interstitial N2 in a-InGaZnO with In:Ga:Zn = 3:2:1, at a site beside a void where it rests at charge 0 as an N2 molecule, with N bonded to no metal, and N bonded to no metal, Fermi level at the conduction band minimum, against N2 gas by HSE (remark: a learned potential made the glass; not checked against measurements; without dispersion; one site in one model) -> formation energy (charge 0) 1.41 eV
pristine Mo(110), inhibitor layer of acetone (bound by acetone → C3H5O* + ½ H2), 1.54 nm² cell by optB88-vdW//r²SCAN+rVV10 (remark: r2SCAN+rVV10 missed its lab check on layers' densities and losses) -> saturation coverage (until sites run out or further molecules gain over 1.8 eV less than the first) 5.2 molecules per nm²
rhodium metal (Fm-3m), interstitial N atom at an intrinsic stacking fault (ISF) on (111) by r²SCAN -> Bader charge of N (on the lowest site in the fault) -0.93 e, distance from N to its nearest atom (on the lowest site in the fault) 2.007 Å, Bader charge of N (far from the fault) -0.91 e, distance from N to its nearest atom (far from the fault) 2.001 Å, relaxation volume (far from the fault) 8.6 Å³
HfO2/SiO2 on strained Si0.75Ge0.25(001) lattice-matched in plane to Si, Si atom (bonded to 2 O at 1.63 to 1.66 Å and 2 Ge at 2.33 to 2.42 Å; 0.5 Å into the Si0.75Ge0.25 from the Si0.75Ge0.25/SiO2 interface at the channel's lower face) in a stack by HSE (remark: one small model of the interface; the alloy is an ordered stand-in) -> intrinsic-atomic-orbital (IAO) charge of Si (ground state) 1.09 e
gas-phase reaction HfCp2Cl2 + cyclo[OSiH2OSiH2] → Hf(OSiH2OSiH2Cl)Cp2Cl, second reactant: a molecular model of a siloxane ring of two Si; surface modeled: silica by transition-state theory with Eckart tunneling on ωB97M-V//ωB97X-D3(BJ) (remark: not checked against measurements; overstated, as the saddle lies below the reactants) -> log10 of the reaction probability per collision (100 °C, high-pressure limit) -3.3, log10 of the reaction probability per collision (200 °C, high-pressure limit) -3.9, log10 of the reaction probability per collision (300 °C, high-pressure limit) -4.3, log10 of the reaction probability per collision (400 °C, high-pressure limit) -4.5
the Si vacancy on Si-terminated C54 TiSi2(111), top atoms shifted to the lowest form found in the cut's own cell, with a the shortest axis and c the longest by GGA-PBEsol (remark: not checked against measurements; its lowest form is 2 × Si vacancy plus Si adatom; a lower form of the defect may exist) -> effective formation energy (against the bulk, stoichiometric crystal at 300 °C) 0.52 eV
gas-phase dissociative electron attachment e⁻ + SeH(OEt) → Se(OEt)⁻ + H by ωB97M-V//ωB97X-D3(BJ) (remark: not checked against measurements) -> thermochemical threshold energy at 0 K 1.11 eV
a shorted capacitor of wurtzite GaN (0001) between Mo(110) electrodes, 8 cation planes thick, bcc Mo strained to fit the film, abrupt single-domain model, planes counted from the interface that the polarization points away from by r²SCAN+rVV10 (remark: not checked against measurements) -> mean cation Bader charge in cation plane 7 1.61 e, mean cation Bader charge in cation plane 8 1.12 e
a-InGaO (In:Ga = 1:1), In atom (bonded to 5 O; 3.50 Å from the defect) at an O vacancy holding one H (charge +1; as H on metal; the missing O was bonded to 1 In and 3 Ga; nearest metals Ga at 1.8 Å, In at 2.0 Å, Ga at 2.5 Å, Ga at 2.7 Å and Ga at 3.0 Å) by r²SCAN (remark: such values missed their lab check, which had only other elements; a learned potential made the glass) -> quadrupole coupling C_Q of ¹¹⁵In -330 MHz, field-gradient asymmetry η 0.41
hydrogen-passivated Si0.5Ge0.5(100)-2×1 surface with a single H bonded to every dimer atom, etch step (*Ge)(*GeH)(*Si)SiH + HF(g) → (*GeH)(*Si)SiHF + *GeH (HF breaking the Si-Ge back bond), at the Si that starts bonded to H at 1.49, Si at 2.36, Ge at 2.40 and Ge at 2.45 Å, whose 2.40 Å bond breaks, 1.22 nm² cell by HSE06-D3(BJ)//r²SCAN+rVV10 (remark: r2SCAN+rVV10 missed its lab check on barriers; one random arrangement of the alloy) -> activation barrier (from the adsorbed state) 1.68 eV, transition-state energy (relative to the separated reactants) 1.48 eV, reverse barrier 1.69 eV
SiOF2⁺ → SiOF⁺ + F (gas phase) by ωB97M-V//ωB97X-D3(BJ) (remark: not checked against measurements) -> dissociation energy at 0 K 4.69 eV
C-type yttria, Au_i by DD-RSH-CAM (remark: a lower state may be missing; spin-orbit coupling matters here, and is left out; the carriers may be the host's own; less sure for a partly filled d or f shell; a charge may not be stable; the host's gap may be too wide; this method missed its lab check) -> transition level above valence band (+4/+3) 1.07 eV, transition level below conduction band (+4/+3) 6.01 eV
amorphous InGaZnO4 (cooled at 3 K/ps), O atom (bonded to 1 In, 1 Ga and 2 Zn; 3.49 Å from the defect) at interstitial H (charge -1; as a hydroxyl; nearest metals Ga at 2.4 Å, In at 2.5 Å, In at 2.8 Å, In at 3.2 Å and Zn at 3.3 Å) by r²SCAN (remark: not checked against measurements; a learned potential made the glass; it may ionize in a larger cell; metals trap two of the electrons, and in HSE06 such forms are almost never as stable as charge +1; includes a lasting rearrangement of the glass; without the cell's charged background, about 0.2 eV higher per unit of positive charge; with the core hole its sign may differ) -> initial-state O 1s binding-energy shift (relative to its element's mean in the defect-free film) -0.36 eV, initial-state O 1s binding-energy shift (relative to the same atom without the defect) -0.26 eV
gas-phase ion-pair formation e⁻ + S(OH)(OiPr) → S(OH)⁻ + OiPr⁺ (rearranged) + e⁻ by r²SCAN-D4//ωB97X-D3(BJ) (remark: not checked against measurements) -> thermochemical threshold energy at 0 K 6.84 eV
the Lu adatom on Lu/Si-terminated CrB-type LuSi(001), ideal cut by r²SCAN (remark: not checked against measurements; uses lower magnetic states in which it wasn't relaxed; this ideal face wouldn't be stable in equilibrium) -> effective formation energy (against the bulk, stoichiometric crystal at 300 °C) 1.64 eV
SiGe (F-43m) with Ga on 3.7% of the Si sites (8.7×10²⁰ cm⁻³), ordered alloy, periodic array of neutral dopants, at the undoped r2SCAN lattice, no spin-orbit coupling by LAK on r²SCAN geometries (remark: the same calculation in HSE06 missed its lab check) -> calculated change in the band gap on doping (between the host-like band edges) -0.095 eV